Simulation summary

YTaGe (P4/nmm), (100) surface, 6.0 Å film
functional: r2SCAN
density of states within about 0.2 eV of the Fermi energy: 1.124 states/eV per atom

Ba5Ca (Amm2), (110) surface, 9.1 Å film
functional: MVS
density of states within about 0.2 eV of the Fermi energy: 1.483 states/eV per atom